Simulation summary

α-V₃S by r2SCAN -> electrical resistivity due to phonon scattering at 300 K in the direction of highest conductivity (r²SCAN plus any spin-orbit coupling correction) 126.85 μΩ-cm
Y₅NiS₄ (No. 12) by r2SCAN -> electrical resistivity of a square nanowire 8 nm wide at 300 K (r2SCAN, with any SOC correction) 98.1 μΩ-cm, electron transport relaxation time τtr at 300 K (Drude model, r2SCAN, incl. any SOC correction) 8.8 fs, electrical resistivity due to phonon scattering at 77 K in the Ziman approximation, using r2SCAN with any correction for spin-orbit interaction 14.55 μΩ-cm, r2SCAN plasma frequency 2.55 eV, temperature coefficient of the phonon-limited resistivity at 300 K (r2SCAN, with any spin-orbit correction) 0.359 % per K, ratio of worst-direction to best-direction resistivity in r2SCAN, after any SOC correction 2.72
Er₂Pd₃In (No. 164) by r2SCAN -> density ρ 10.97 g/cc, formation energy with respect to competing phases 32 meV atom⁻¹, electronic DOS g(EF) 0.47 per eV per atom
Cr3Te2S2 (C2/m), double counting: fixed, bands: r2scan, kelvin: 600 by r²SCAN+DMFT at 600 K with no U on the anions and a fixed double counting, paramagnetic, with an assumed rate for phonons -> ρ (paramagnetic, DMFT, T = 600 K) 432 μΩ-cm, Seebeck coefficient S of the paramagnetic phase at T = 600 K from DMFT -11.4 μV/K
BaTe₂ (No. 140) by HSE06 -> theoretical minimum vertical gap between the valence and conduction bands 1.95 eV, theoretical band gap including spin-orbit coupling 1.07 eV, density ρ 5.56 g/cc, formation energy with respect to competing phases -19 meV atom⁻¹
PbY₂O₂ (No. 139) by r²SCAN+rVV10 -> total magnetic moment per atom 0.0 Bohr magnetons per atom
Ba₅Ga₆O₁₄ (No. 36) by Boltzmann equation in r²SCAN -> fraction of the phonon thermal conductivity carried by interband tunneling at 300 K (r2SCAN BTE) 23.04 %, average frequency-normalised phonon broadening at 300 K at the r2SCAN level 2.5 %
AuCrO4 (P-1), temperature: 300 by Boltzmann equation in PET-OMat, on a structure that the potential relaxed and DFT didn't (remark: without scattering by spins) -> directionally averaged lattice contribution to the thermal conductivity at 300 K (MLFF + BTE) 6.75 W m⁻¹ K⁻¹, lattice thermal conductivity (LTC) along the highest-LTC direction, MLFF-based BTE, 300 K 9.91 W m⁻¹ K⁻¹, phonon thermal conductivity κph in the direction where it is lowest, from the Boltzmann equation with an ML potential at 300 K 2.23 W m⁻¹ K⁻¹, max/min LTC anisotropy at 300 K (MLIP-BTE) 4.44, κL,avg (300 K, isotopically pure, BTE, MLIP) 6.75 W m⁻¹ K⁻¹, κph(300 K) along a from Boltzmann transport with a machine-learned force field 5.23 W m⁻¹ K⁻¹
GdNiSi₃ (No. 65), (101) face by r²SCAN+rVV10 -> surface energy per unit area 1.8 J/m^2
Ca₅Au₄ (No. 14) by r²SCAN+rVV10 -> bulk modulus B 49 GPa
cubic perovskite SrCrO3 (Pm-3m) by r2SCAN -> formation energy from the elements -2.7 eV/atom
CuZn₂AlS₄ (No. 82) by r2SCAN -> density ρ 3.83 g/cc, cohesive energy Ec 3.75 eV/atom